First-principles data

| compound | symmetry | method | remark | result |
|---|---|---|---|---|
| ZnIn2GeN4 | I-4 | r2SCAN | - | computed band gap 0.68 eV |
| Mg2MoSe3 | P1 | r2SCAN+rVV10 | - | density 5.21 g/cm³; energy above competing phases 28 meV/atom; cohesive energy 4.10 eV/atom |
| LiSr6Cu2O9 | Immm | r2SCAN+U | the magnetic order is undecided | magnetic moment 0.00 μB per atom |
| Co2Te3 | P-31c | r2SCAN+rVV10 | - | magnetic moment 0.00 μB per atom |